DFT results

| crystal | space group | case | method | remark | result |
|---|---|---|---|---|---|
| low-density a-InGaZnO₄ model with ρ = 4.75 g·cm⁻³ | - | O atom (neighbours Zn at 1.96 Å (which has 4 O), In at 2.28 Å (5 O), In at 2.30 Å (6 O), In at 2.31 Å (3 O); 3.04 Å from the defect) at an O vacancy holding one H (charge -1; as H on metal; the missing O was bonded to 2 In and 1 Zn; nearest metals In at 1.4 Å, In at 2.4 Å, Zn at 2.6 Å, Ga at 3.1 Å and In at 3.7 Å) | r2SCAN ΔSCF | not checked against measurements; a learned potential made the glass; metals trap two of the electrons, and in HSE06 such forms are almost never as stable as charge +1; without the cell's charged background, about 0.2 eV higher per unit of positive charge | O 1s core-level binding energy shift relative to the O average in the defect-free film -0.84 eV |
| α-cristobalite SiO₂(101) surface with 4.9 single silanol groups per nm² | - | O atom (in a molecule with no bond to the surface; bonded to C; accepting 2 H bonds from O) of intact adsorbed tBuCOOH, θ = 0.61 nm⁻² | PBEsol ΔSCF on r2SCAN+rVV10 geometries | not checked against measurements | core-level O 1s binding-energy shift (relative to O bonded to C in gaseous tBuCOOH) 0.14 eV |
| amorphous In-Ga-Zn-O (In:Ga:Zn = 4:2:3) | - | O atom (neighbours Ga at 1.83 Å (which has 4 O), Zn at 1.88 Å (4 O), In at 2.02 Å (5 O)), non-defective cell, melt-quench realization 2 | r2SCAN ΔSCF | not checked against measurements; a learned potential made the glass | O 1s core-level binding energy shift relative to the O average in the defect-free film 0.30 eV |
| hydroxylated α-Al₂O₃ (0001) facet with bridge-bonded OH at a surface concentration of 15.3/nm² | - | O atom (in a molecule with no bond to the surface; bonded to H and C; accepting 2 H bonds from O, donating an H bond to O) of intact adsorbed EtOH, θ = 0.73 nm⁻² | r2SCAN ΔSCF on r2SCAN+rVV10 geometries | not checked against measurements | core-level O 1s binding-energy shift (relative to O bonded to H and C in gaseous EtOH) -2.01 eV; initial-state part of the O 1s shift (relative to O bonded to H and C in gaseous EtOH) -0.52 eV; final-state (screening) part of the O 1s shift (relative to O bonded to H and C in gaseous EtOH) -1.49 eV |
| bixbyite In2O3 | Ia-3 | Hf on In's site next to a vacancy of In, charge -2, on the In site with 6 O at 2.18 Å and the In site with 6 O at 2.13 to 2.23 Å, atom: O with 1 Hf at 2.05 Å and 2 In at 2.07 to 2.11 Å, 2.1 Å from the defect | HSE06 ΔSCF on r2SCAN geometries | such values missed their lab check | O 1s core-electron binding energy shift (ΔCEBE) relative to the pristine lattice -1.03 eV |
| clean (100) surface of TiN | - | O atom (bonded to H and C, and to Ti of the surface; donating an H bond to N) of intact adsorbed BuOH, θ = 0.86 nm⁻² | r2SCAN ΔSCF on r2SCAN+rVV10 geometries | not checked against measurements; the hole is probably overscreened in this small cell | core-level O 1s binding-energy shift (relative to O bonded to H and C in gaseous BuOH, after adding the adsorbate-free surface's work function) -1.63 eV; final-state (screening) part of the O 1s shift (relative to O bonded to H and C in gaseous BuOH, after adding the adsorbate-free surface's work function) -2.85 eV |
| monoclinic HfO₂(010) slab contacted on both sides by TiN(001), with a surplus of 7.5 O atoms nm⁻² | - | O atom (bonded to 4 Ti at 2.00 to 2.31 Å; 0.3 Å from the defect's centre; 0.3 Å into the electrode from the electrode's outer plane) at an N vacancy (in the electrode's outer plane) in a stack | LAK ΔSCF on r2SCAN geometries | atoms' shifts narrowly missed their lab check; one small model of the interface; includes a wider rearrangement of the stack; atoms move off their sites | O 1s core-level shift relative to the same atom in the defect-free structure 0.07 eV |
| amorphous SiO₂ capped with amorphous HfO₂ | - | O atom (bonded to 1 Si at 1.63 Å and 1 Ti at 1.78 Å with an angle of 170°; bonded to the added Ti; 0.6 Å into the amorphous SiO2 from the interface) at Ti on Hf's site (charge 0; 0.4 Å into the amorphous HfO2 from the interface) in a stack | PBEsol ΔSCF on HSE06 geometries | atoms' shifts narrowly missed their lab check; one small model of the interface; includes this model's interface dipole | ΔBE(O 1s) vs. the interior mean of defect-free amorphous HfO₂ 0.61 eV; initial-state (IS) core-level shift ΔE_IS of O 1s, with the mean binding energy inside the defect-free amorphous HfO₂ taken as zero 0.31 eV; final-state term in ΔE_B(O 1s), taking the interior mean of the defect-free amorphous HfO₂ as zero 0.30 eV |
| bare GaAs(110) | - | O atom (bonded to H and C, and to Ga of the surface) of intact adsorbed EtOH, coverage 0.74 per nm² | HSE06 ΔSCF on r2SCAN+rVV10 geometries | not checked against measurements | core-level O 1s binding-energy shift (relative to O bonded to H and C in gaseous EtOH) -0.36 eV |
| bare (111)-oriented rhodium surface | - | O atom (bonded to N) of intact adsorbed N2O, θ = 1.01 nm⁻² | r2SCAN ΔSCF on r2SCAN+rVV10 geometries | not checked against measurements; at best metastable, as a reacted form is lower | O 1s XPS chemical shift referenced to O bonded to N in the free N₂O molecule after addition of the adsorbate-free surface's work function -6.07 eV; initial-state component of the O 1s binding energy shift with respect to O bound to N in gaseous N₂O, vacuum-referenced by adding the adsorbate-free surface's work function -1.10 eV; electronic relaxation part of the work-function-corrected oxygen 1s XPS shift vs. O attached to N in N₂O vapour (Φ of the adsorbate-free surface added) -4.97 eV |
| amorphous Al₂O₃ capped with amorphous ZrO₂ | - | O atom (bonded to 2 Zr at 1.97 to 2.00 Å with an angle of 144°; 6.2 Å from the defect's centre; 5.1 Å into the amorphous ZrO2 from the interface) at an O vacancy (charge 0; 1.7 Å into the amorphous ZrO2 from the interface) in a stack | r2SCAN ΔSCF on HSE06 geometries | atoms' shifts narrowly missed their lab check; one small model of the interface | ΔBE(O 1s) vs. the interior mean of defect-free amorphous ZrO₂ -0.31 eV |
| GeO₂/Ge(001) (model 2) | - | O atom (bonded to 2 Ge at 1.74 Å with an angle of 118°; 4.6 Å into the amorphous GeO2 from the interface) in a stack | PBEsol ΔSCF on HSE06 geometries | atoms' shifts narrowly missed their lab check; one small model of the interface | O 1s core-level shift with respect to the mean binding energy in the a-GeO₂ interior -0.01 eV; initial-state O 1s core-level shift with respect to the average line position inside the a-GeO₂ -0.02 eV; final-state contribution to the O 1s core-level shift relative to the mean line inside the amorphous GeO₂ 0.01 eV |
| amorphous HfO₂ with 6.7 OH groups/nm² | - | O atom (bonded to C and Hf; accepting an H bond from O) of intact adsorbed Hf(OMe)4, θ = 0.84 nm⁻² | r2SCAN ΔSCF on r2SCAN+rVV10 geometries | not checked against measurements; one small patch, and a learned potential made the glass | O 1s binding energy shift relative to O bonded to C and Hf in gas-phase Hf(OMe)4 -0.96 eV; initial-state part of the O 1s shift (relative to O bonded to C and Hf in gaseous Hf(OMe)4) 0.26 eV; final-state (screening) part of the O 1s shift (relative to O bonded to C and Hf in gaseous Hf(OMe)4) -1.22 eV |
| HfZrO4 | Pc | Ti on Hf's site, polar orthorhombic phase, Hf and Zr in alternate (001) planes, charge 0, atom: O with 1 Ti at 1.87 Å, 1 Hf at 2.21 Å and 1 Zr at 2.26 Å, 1.9 Å from the defect | r2SCAN ΔSCF | such values missed their lab check | O 1s core-level shift relative to the same site in the perfect crystal 0.04 eV; O 1s core-level shift with respect to the site-averaged pristine bulk value -0.18 eV; O 1s initial-state CLS vs. the equivalent site in defect-free bulk 0.38 eV; final-state contribution to the O 1s core-level shift relative to the same site in the perfect crystal -0.34 eV |
| amorphous In-Ga-Zn-O (In:Ga:Zn = 1:1:4) | - | O atom (neighbours Zn at 1.92 Å (which has 4 O), Zn at 1.95 Å (4 O), In at 2.15 Å (6 O); 2.3 Å from the defect) at an O vacancy (charge +2; the missing O was bonded to 2 In, 1 Ga and 1 Zn; nearest metals In at 1.9 Å, Zn at 2.0 Å, Ga at 2.4 Å, In at 2.6 Å and Zn at 3.2 Å) | HSE06 ΔSCF on r2SCAN geometries | not checked against measurements; a learned potential made the glass; without the cell's charged background, about 0.2 eV higher per unit of positive charge | O 1s core-level binding energy shift relative to the O average in the defect-free film -0.04 eV |
| SiO₂/Si₀.₅Ge₀.₅(001) strained to Si | - | O atom (bonded to 2 Si at 1.61 to 1.63 Å with an angle of 167°; 1.6 Å from the defect's centre; 0.4 Å into the amorphous SiO2 from the interface) at a Si dangling bond (backed by one Ge, one O and one Si) (charge 0; spin moment 1 μB; 0.7 Å into the Si0.5Ge0.5 from the interface) in a stack | HSE06 ΔSCF | atoms' shifts narrowly missed their lab check; one small model of the interface; the alloy is an ordered stand-in; the mean of any spin-split line | ΔBE(O 1s) vs. the interior mean of defect-free amorphous SiO₂ -1.09 eV |